Calculated properties

Within r2SCAN+rVV10, trigonal BiNbSe4 in P3 is found to have an energy of formation of -0.66 eV per atom.
tetragonal PtCd in P4/mmm was studied in r²SCAN, where its energy of formation equals -0.40 eV per atom.
Within r²SCAN, orthorhombic NaSr2Mn2As3 in Cmcm is found to have an energy of formation of -0.93 eV per atom.
Within r²SCAN, Sc4ZrV2Fe8 in I41/a is found to have an energy of formation of -0.15 eV per atom.
AlMo3N5 in C2/m was studied in r²SCAN, where its energy of formation equals -0.74 eV per atom.
triclinic NiPtGeO5 in P-1 was studied in r2SCAN+U, where its energy of formation equals -1.24 eV per atom.
Within r²SCAN, Cu2Zr2O5 in P-1 is found to have an energy of formation of -2.59 eV per atom.
KPtTe3 in P21/c (no spin) was studied in r²SCAN, where its energy of formation equals -0.61 eV per atom.
Within GGA-PBEsol, SrAu5Al2As in R3m is found to have an energy of formation of -0.49 eV per atom.
Within r²SCAN, orthorhombic SrZn2AsP in Pnma is found to have an energy of formation of -0.79 eV per atom.
Within r²SCAN, tetragonal Ru2SiO6 in P42/mnm is found to have an energy of formation of -1.69 eV per atom.
Within r²SCAN, orthorhombic Sr3HfO5 in Pnma is found to have an energy of formation of -3.31 eV per atom.